amorphous InGaZnO4 of low density (5.53 g/cm³), Ga atom (bonded to 4 O; 3.94 Å from the defect) at interstitial H (charge -1; as H on metal; nearest metals In at 1.9 Å, In at 2.0 Å, In at 3.6 Å, In at 3.7 Å and In at 3.7 Å); HSE06 on r2SCAN geometries (remark: such values missed their lab check; a learned potential made the glass; usually not the lowest form at this charge); quadrupole coupling C_Q of ⁷¹Ga 14.6 MHz
methylated amorphous SiO2 with 2.8 Si-CH3/nm² and 1.4 OH/nm² (model of SiOCH), MoO2Cl2 adsorbed on a full inhibitor layer of acetylacetone (enol) (bound by Hacac + OH* → C5H7O2* + H2O; 0.7 per nm²), 1.45 nm² surface unit cell, gas-phase pressure of 10 Pa; transition-state theory on optB88-vdW//r2SCAN+rVV10 (remark: not checked against measurements; one patch of a glass that a learned potential made; the slab may have a lower form; with estimated vibrations); log10 of the equilibrium fractional coverage by the intact molecule, ignoring reactions (400 °C) -8.8
SiCl3I(a) → SiCl2I(a) + Cl(a) on the Si-terminated (112) face of the tetragonal polymorph of MoSi2; RPBE//rev-vdW-DF2 (remark: the reactant is unbound in this method, so this means little); activation barrier from the adsorbed reactant 0.78 eV
Mo(CH3NCH2) adsorbed on Mo(321); r2SCAN+rVV10//rev-vdW-DF2 (remark: the same calculation in rev-vdW-DF2 missed its lab check); formation energy (against Mo(s), CH4(g), NH3(g) and H2(g)) 1.07 eV
polar orthorhombic (Pca21) Hf0.5Zr0.5O2 with Ca on 6.25% of the cation sites and compensating vacancies on 3.12% of the O sites, (001) film, +2% biaxial strain, Hf15Zr15Ca2O62 SQS cell, single domain, axis 1 = long axis, axis 3 ∥ P (fluorite reference); DFT (LDA) (remark: not checked against measurements); elastic constant C11 305 GPa; elastic constant C22 354 GPa; elastic constant C33 341 GPa; elastic constant C23 115 GPa; elastic constant C13 103 GPa; elastic constant C12 107 GPa
surface reaction IrF2(ads) + H(ads) → IrF(ads) + HF(ads) on Ir(211); harmonic transition-state theory on r2SCAN+rVV10//rev-vdW-DF2 (remark: the same calculation in rev-vdW-DF2 missed its lab check on barriers); log10 of the forward rate constant in s⁻¹ (200 °C, per site at unit coverages) 4.0; log10 of the forward rate constant in s⁻¹ (300 °C, per site at unit coverages) 5.6; log10 of the forward rate constant in s⁻¹ (400 °C, per site at unit coverages) 6.8; log10 of the backward rate constant in s⁻¹ (300 °C, per site at unit coverages) 7.0
third transition state in the aqueous cleavage of the Ta-O bond of TaO(OH)2-OTaO(OH)2 (a cluster model of Ta2O5) by acetic acid, 3 further explicit waters, etchant at 1 mol/L, a path on which the metal first binds the new group; at this point: Ta-O breaks; ωB97M-V/SMD//B3LYP-D4; Ta-O Wiberg bond order (bond to the leaving group) 0.05; intrinsic atomic orbital charge on the central Ta 2.07 e; intrinsic atomic orbital charge on the leaving O -0.83 e
polar Pca2₁ phase of Hf0.5Zr0.5O2 with 6.25 cat.% Gd and F on 3.12% of anion sites, at zero stress, single quasirandom Hf15Zr15Gd2O62F2 supercell without domain walls, tensor axes: 1 long axis, 3 along P (P = 0 in fluorite); DFT-HSE06 (remark: not checked against measurements); piezoelectric constant e33 -1.32 C/m²; piezoelectric constant e31 -1.88 C/m²; piezoelectric constant e32 -1.55 C/m²; piezoelectric constant e15 -0.32 C/m²; piezoelectric constant e24 0.58 C/m²
an isolated pair of neutral O and Na atoms, lowest electronic state found, relative to the separate atoms; scalar-relativistic CCSD(T) (remark: not checked against measurements; less sure, as one determinant describes the pair poorly); interaction energy (1.1 Å apart) 14.69 eV
perovskite-phase BaTiO3 with 1 calcium substituted for titanium and 1 oxygen vacancy for every 8 formula units, 0 K clamped monodomain response, lowest-energy atomic arrangement found, zero-stress geometry in P1, axes apc ≤ bpc ≤ cpc; r2SCAN+rVV10 with PBEsol's Born charges and ε∞ (remark: this method missed its lab check; a lower form of the perovskite cell exists; functionals give different space groups; the cell is polar, so this may be a frozen ferroelectric's response); mean static permittivity 93.2; static permittivity along a 235; static permittivity along b 23.4; static permittivity along c 20.8
hydroxylated α-Al2O3(0001), with 15.3 bridging OH per nm², reaction O-H* + Ru(EtCp)(dmpd) → O-Ru(EtCp)* + Hdmpd (first ligand exchange; dmpd = 2,4-dimethylpentadienyl), 1.37 nm² cell; rev-vdW-DF2//r2SCAN+rVV10 (remark: not checked against measurements); adsorption energy before reaction (negative if bound) -0.90 eV; reaction energy (from the separated reactants to the separated products) 1.02 eV; reaction energy (from the separated reactants to the separated products, at the best site found) 0.65 eV; reaction energy (from the separated reactants to the adsorbed products, before desorption) 1.32 eV
monoclinic hafnium(IV) oxide (P2_1/c), F_i–F_O, -1 charge state, spin-1/2, at the O site with 3 Hf neighbors at an average distance of 2.08 Å, near-C1 symmetry; PBEsol on HSE06 geometries; net spin on all the F atoms 0.01 electrons; net spin on all the Hf atoms 0.64 electrons; net spin on all the O atoms 0.35 electrons
a-TiO2 slab with 4.1 surface OH per nm², reaction O-[C4H12NSi]* + TiCl4 → O-TiCl3* + [C4H12NSi]Cl* at a full inhibitor layer of bis(dimethylamino)dimethylsilane (bound by SiMe2(NMe2)2 + H* → SiC4H12N* + C2H7N; 2.0 per nm²), less one molecule per cell,, 1.46 nm² supercell; rev-vdW-DF2//r2SCAN+rVV10 (remark: not checked against measurements; one patch of a glass that a learned potential made); transition-state energy (relative to the separated reactants) 0.15 eV; activation barrier (from the adsorbed state) 0.99 eV; reaction energy (from the separated reactants to the adsorbed products) -0.65 eV
reaction Ru(dmpd)2* → Ru(CH3C(CH)CHC(CH2)CH3)(dmpd)* + H* on Ru(0001), dmpd: 2,4-dimethylpentadienyl; rev-vdW-DF2 (remark: this method missed its lab check; the barrier may be too low, as DFT didn't follow the whole path; no saddle, as the path falls straight to the products; the top lies below the separated reactants or products); energy of the proposed path's top above the adsorbed reactant -0.03 eV; energy of the proposed path's top relative to the gas-phase reactant -1.14 eV
V_O in a-In-Ga-Zn-O (In:Ga:Zn = 1:1:2), structure 3, 162 atoms per cell; DD-PBE0 + transition-state theory with r2SCAN prefactors (remark: a learned potential made the glass; not checked against measurements); log10 of the defect's diffusivity in cm²/s (at 100 °C, Fermi level at the conduction band minimum, with trapping at charge 0) -25.4; log10 of the defect's diffusivity in cm²/s (at 200 °C, Fermi level at the conduction band minimum, with trapping at charge 0) -19.9; log10 of the defect's diffusivity in cm²/s (at 300 °C, Fermi level at the conduction band minimum, with trapping at charge 0) -16.3; log10 of the defect's diffusivity in cm²/s (at 400 °C, Fermi level at the conduction band minimum, with trapping at charge 0) -13.8
clean Mo(110) compared with amorphous SiO2 with an OH density of 4.1 nm⁻², initial uptake of bis(tert-butylimido)bis(dimethylamido)molybdenum after the inhibitor pyridine (100 Pa; a full layer wherever it stays), precursor supplied at 10 Pa; transition-state theory on rev-vdW-DF2//r2SCAN+rVV10 (no better than guessing on published processes) (remark: this method missed its lab check on sticking probabilities; first steps on ideal surfaces, not a film's selectivity; one patch of a glass that a learned potential made; the slab has a lower form; this approach missed its lab check on selectivity; uptake on Mo(110) may be too low; uptake on SiO2 may be too high); log10 of the uptake rate on Mo(110) over that on SiO2 (150 °C) -57.1; log10 of the uptake rate on Mo(110) over that on SiO2 (250 °C) -48.3; log10 of the uptake rate on Mo(110) over that on SiO2 (350 °C) -42.4
initially bare GaAs(110), after adsorbing 5.9 Cl per nm², 1.35 nm² cell; r2SCAN+rVV10 (remark: a rebuilt layer, which a real surface needn't reach; this method missed its lab check on level shifts); shift of the vacuum level from the unmodified surface (against the potential deep in the slab) 1.33 eV
second transition state in the aqueous cleavage of the Si-C bond of Si(OH)3-C≡CH (a cluster model of a low-k film, as made or after a plasma) by HF, 3 further explicit waters, etchant at 1 mol/L, associative path; at this point: Si-C breaks and 2 H transfers; B3LYP-D4/C-PCM; Si-C distance (bond to the leaving group) 2.684 Å; magnitude of the imaginary frequency 160 cm-1
reaction NbI5(g) + 13/2 Si2H6(g) → NbSi2(s) + 5/4 SiI4(g) + 39/4 SiH4(g); ωB97M-V with measured sublimation enthalpies and rev-vdW-DF2's formation energy of the solid (remark: this method missed its lab check); reaction enthalpy at 298 K -4.70 eV
diamond cubic elemental silicon, Mo_i, in the lowest-energy configuration along its migration path; DFT-r2SCAN (remark: this method missed its lab check); isotropic principal value of the elastic dipole (positive if it expands the crystal) (charge 0) 1.7 eV
dissociative ionization of gaseous ZnCl2(OH2) into ZnCl(OH2) + Cl⁺ + 2 e⁻ by electron impact; PBE0-D3(BJ)//ωB97X-D3(BJ) (remark: not checked against measurements); thermochemical threshold energy at 0 K 17.46 eV
zinc-blende Si0.5Ge0.5 (F-43m), vanadium interstitial, ordered phase of the alloy, minimum-energy defect configuration at each q; DFT-r2SCAN (remark: the spin is unsure; not checked against measurements); relaxation volume (charge 0) 3.9 Å³; slope of the formation energy with tensile biaxial strain in the (001) plane (charge 0) -27 meV/%; slope of the formation energy with tensile strain under uniaxial stress along [110] (charge 0, minimum over orientations) -19 meV/%; slope of the formation energy with tensile strain under uniaxial stress along [110] (charge 0, maximum over orientations) -7 meV/%
gas-phase reaction CH3CH2OH + Si(OCH3)(OSiH3)3 → CH3OH + Si(OSiH3)3(OCH2CH3), second reactant: a molecular model of a methoxy group; surface modeled: silica; transition-state theory with Eckart tunneling on PW6B95-D3(BJ)//ωB97X-D3(BJ) (remark: not checked against measurements); log10 of the rate constant in cm³ molecule⁻¹ s⁻¹ (100 °C, high-pressure limit) -27.3; log10 of the rate constant in cm³ molecule⁻¹ s⁻¹ (200 °C, high-pressure limit) -25.1; log10 of the rate constant in cm³ molecule⁻¹ s⁻¹ (300 °C, high-pressure limit) -23.7; log10 of the rate constant in cm³ molecule⁻¹ s⁻¹ (400 °C, high-pressure limit) -22.6
the gas-phase ion-pair formation e⁻ + Mo(CO)4(SMe2) → Mo(CO)3(SMe2)⁻ + CO⁺ + e⁻; r2SCAN-D4//ωB97X-D3(BJ) (remark: not checked against measurements); thermochemical threshold energy at 0 K 14.47 eV